{"compound": "molybdenum telluride (Mo3Te4)", "space_group": "R-3, #148", "method": "DFT-r2SCAN", "magnetic moment [μB per atom]": 0.00}
{"compound": "CaCu2Sn2", "space_group": "C2/m", "system": "(20-1) surface", "method": "DFT-r2SCAN", "surface energy σ [J m⁻²]": 0.92}
{"compound": "SrAu4Cd2", "space_group": "I4/mmm", "system": "(101) surface", "method": "DFT-r2SCAN", "surface energy σ [J m⁻²]": 0.82}
{"compound": "scandium cobalt silicide (Sc6Co16Si7)", "space_group": "Fm-3m, #225", "method": "DFT-r2SCAN", "E_f [eV/atom]": -0.54}